compound & space group & functional & energy of mixing from TaPt2 and NbPt2 in the I4/mmm structure [meV/atom] \\
\hline
ordered Ta0.5Nb0.5Pt2 & Cmmm & RPA@r²SCAN & -0.928 \\